crystal; space group; case; functional; remark; result
Os; P63/mmc; free-standing 0.63 nm diameter [2-1-10] nanowire, 6 atoms per repeat, in a competing spin state with moments of up to 0.39 μB that sum to 1.03 μB; r2SCAN; its moments are unsure; energy above the non-magnetic state per 6-atom cell -0.001 eV
hexagonal MoP; #187; unsupported nanowire of diameter 0.58 nm with its axis along [2-1-10], made, one 6-atom Mo3P3 unit per period, alternative magnetic configuration with atomic moments totaling 0.07 μB, the largest 0.06 μB; r2SCAN; "magnetic here, unlike the bulk, perhaps spuriously; functionals differ widely on its moments; its moments gain little, and may vanish with more k-points"; energy per 6-atom cell relative to the spin state with moments of up to 0.18 μB summing to 0.19 μB 0.002 eV